* (111) face of bare platinum, ordered monolayer of the thiol C4H10S (R-SH → RS* + ½ H2, R = butyl), 5 molecules per nm², 1 per cell: optB88-vdW on rev-vdW-DF2 geometries (remark: not checked against measurements; noisy by about 0.05 eV) Φ_bare 6.01 eV
* clean TiN(100) surface, ordered monolayer of the phosphonic acid C11H25O3P (R-PO(OH)2 → RPO3H* + ½ H2, R = undecyl), 3.2 molecules per nm², 2 per cell: optB88-vdW on rev-vdW-DF2 geometries (remark: not checked against measurements; noisy by about 0.05 eV) Φ_bare 3.19 eV
* (111) face of bare copper, ordered monolayer of the phosphonic acid C11H23O3P (R-PO(OH)2 → RPO3H* + ½ H2, R = undec-10-enyl), 5.21 molecules per nm², 2 per cell: optB88-vdW on rev-vdW-DF2 geometries (remark: not checked against measurements; noisy by about 0.05 eV) Φ_bare 5.09 eV
* bare Ru(0001), ordered monolayer of the amine C4H11N (R-NH2 → RNH2*, R = butyl), 5.29 molecules per nm², 1 per cell: optB88-vdW on rev-vdW-DF2 geometries (remark: not checked against measurements; noisy by about 0.05 eV) Φ_bare 5.32 eV
* (110) face of bare tungsten, ordered monolayer of the thiol C8H18S (R-SH → RS* + ½ H2, R = octyl), 4.72 molecules per nm², 1 per cell: optB88-vdW on rev-vdW-DF2 geometries (remark: not checked against measurements; noisy by about 0.05 eV) Φ_bare 5.07 eV
* (111) face of bare silver, ordered monolayer of the thiol C8H18S (R-SH → RS* + ½ H2, R = octyl), 5.56 molecules per nm², 2 per cell: rev-vdW-DF2 (remark: not checked against measurements) Φ_bare 4.77 eV
* bare Mo(110), ordered monolayer of the phosphonic acid C12H11O3P (R-PO(OH)2 → RPO3H* + ½ H2, R = biphenyl-4-yl), 4.77 molecules per nm², 2 per cell: optB88-vdW on rev-vdW-DF2 geometries (remark: not checked against measurements; noisy by about 0.05 eV) Φ_bare 4.85 eV
* (111) face of bare gold, ordered monolayer of the thiol C8H18S (R-SH → RS* + ½ H2, R = octyl), 5.49 molecules per nm², 2 per cell: BEEF-vdW on rev-vdW-DF2 geometries (remark: not checked against measurements; without the herringbone reconstruction) Φ_bare 5.37 eV
* (110) face of bare tantalum, ordered monolayer of the phosphonic acid C12H27O3P (R-PO(OH)2 → RPO3* + H2, R = dodecyl), 4.35 molecules per nm², 1 per cell: optB88-vdW on rev-vdW-DF2 geometries (remark: not checked against measurements; noisy by about 0.05 eV) Φ_bare 4.99 eV
* (0001) face of bare cobalt, ordered monolayer of the amine C18H39N (R-NH2 → RNH2*, R = octadecyl), 3.81 molecules per nm², 1 per cell: optB88-vdW on rev-vdW-DF2 geometries (remark: not checked against measurements; noisy by about 0.05 eV) Φ_bare 5.24 eV
* (111) face of bare iridium, ordered monolayer of the carboxylic acid C19H38O2 (R-COOH → RCOO* + ½ H2, R = octadecyl), 3.93 molecules per nm², 1 per cell: BEEF-vdW on rev-vdW-DF2 geometries (remark: not checked against measurements) Φ_bare 5.71 eV